Computed values

SevenNet-l3i5 (machine-learned potential) run on IrNa4O4(001) slab in No. 87, film 7.0 angstroms in thickness finished: surface energy per unit area = 0.43 J m-2